GGA-PBE run on NdO (Fm-3m) finished: calculated E_g = 0.0 eV; vs measured: band gap = 0 eV (NaCl type, metallic, no gap)